First-principles data

- monoclinic Pt₂MnSe₆ [C2/m]: HSE06 theoretical single-layer band gap 0.95 eV
- RaSb2F12 [C2]: r2SCAN+rVV10 theoretical single-layer band gap 6.18 eV, theoretical lowest single-layer direct bandgap 6.19 eV, theoretical monolayer bandgap with SOC 6.18 eV
- Sr(H2PO2)2 [C2/c]: HSE06 theoretical single-layer band gap 6.42 eV
- orthorhombic ScOCl [Pmmn]: HSE06 theoretical single-layer band gap 6.04 eV
- triclinic GaS₂ [P-1]: HSE06 theoretical single-layer band gap 2.45 eV
- monoclinic TiMn₂S₆ [C2/m]: HSE06 theoretical single-layer band gap 1.01 eV
- orthorhombic GaLiCs₂P₂ [Ibam]: HSE06 (remark: The free layer's ionisation energy lies outside the usual range, so it may be wrong) theoretical single-layer band gap 0.61 eV
- monoclinic ordered VI₀.₅Br₁.₅ [C2/m]: HSE06 theoretical single-layer band gap 3.92 eV